Computed values

formula; space group; system; theory; nearest-neighbor Pb-Te distance (charge state +1) [Å]; distance of the Pb atom from the lattice site, charge +1 [Å]; nearest-neighbor Pb-Te distance (charge state -1) [Å]; distance of the Pb atom from the lattice site, charge -1 [Å]
α-As2Te3; C2/m; point defect Pb_As, on the 4i site with 3 Te neighbours at a mean 2.67 Å; DFT-HSE06; 3.03; 0.82; 2.99; 0.52